DFT results

YLuBi2 [P4/mmm]; PET-OMat-S (machine-learned potential); formation enthalpy: -0.78 eV atom⁻¹
I2Pb3SeTe [Cm, no. 8]; HSE06; formation enthalpy: -0.64 eV atom⁻¹
ZrAuGa [P-6m2]; AM05 (remark: doubtful: it relaxed to a cell whose proportions differ from the given one's by over 8%); formation enthalpy: -0.65 eV atom⁻¹
Hf3Ti2Se7Te3 [P3m1]; vdW-DF2 (remark: doubtful: it includes the strain energy of another functional's geometry); formation enthalpy: -1.03 eV atom⁻¹
IMgPZn [Pmm2, no. 25]; LDA (remark: doubtful: it includes the strain energy of another functional's geometry); formation enthalpy: -0.60 eV atom⁻¹
Mg3YTe4 [Cmmm]; PET-OMAD-S (machine-learned potential); formation enthalpy: -0.98 eV atom⁻¹
GeIn2Sn5Ti4 [Cm, no. 8]; r²SCAN; formation enthalpy: -0.17 eV atom⁻¹
AgGaSTe [P3m1, no. 156]; HSE06+D3(BJ) (remark: doubtful: it includes the strain energy of another functional's geometry); formation enthalpy: 0.06 eV atom⁻¹
InSb2Se4 [Cm, no. 8], ordered Cm structure; r2SCAN+D3(BJ); formation enthalpy: -0.35 eV atom⁻¹
SrCuNiP2 [C2]; PBEsol; formation enthalpy: -0.74 eV atom⁻¹
CrLaSe3 [R-3, no. 148]; r2SCAN+rVV10 (remark: doubtful: it includes the strain energy of another functional's geometry); formation enthalpy: -1.50 eV atom⁻¹
ZrRhAs [P4/nmm]; PET-OMat-S (machine-learned potential); formation enthalpy: -0.52 eV atom⁻¹
Li2PtSr [Cmcm, no. 63]; PBEsol; formation enthalpy: -0.42 eV atom⁻¹
Al2Cu [I41/amd, no. 141]; PBEsol; formation enthalpy: -0.10 eV atom⁻¹ [lab value: Al2Cu (I4/mcm): formation enthalpy -9.75 kcal/mol (298 K)]
C10H12P2O8S2 [P-1, no. 2]; LDA (remark: doubtful: it includes the strain energy of another functional's geometry); formation enthalpy: -0.41 eV atom⁻¹
Al4Co8HfNb3 [Pm-3m, no. 221]; SevenNet-l3i5 (machine-learned potential); formation enthalpy: -0.50 eV atom⁻¹
Al5Fe3 [P4/mmm, no. 123]; PBEsol; formation enthalpy: -0.36 eV atom⁻¹
MgLa4Ag2Zn [R-3m]; optB86b-vdW; formation enthalpy: -0.22 eV atom⁻¹
CuAsN2 [C2]; rev-vdW-DF2 (remark: doubtful: it includes the strain energy of another functional's geometry); formation enthalpy: 0.57 eV atom⁻¹
AlV5Zn2 [I4/mmm, no. 139]; HSE06; formation enthalpy: -0.13 eV atom⁻¹
MoNb2S2Se4 [P3m1, no. 156]; MS-PBEl (remark: doubtful: it includes the strain energy of another functional's geometry); formation enthalpy: -0.75 eV atom⁻¹
AsSbSc2 [P63/mmc, no. 194]; r2SCAN+SOC (remark: doubtful: it includes the strain energy of another functional's geometry); formation enthalpy: -1.36 eV atom⁻¹
PtS8Sn2V [P-3m1, no. 164], ferromagnetically ordered; rev-vdW-DF2; formation enthalpy: -0.57 eV atom⁻¹
Ca2I6Pb [P-31m, no. 162]; LDA; formation enthalpy: -1.65 eV atom⁻¹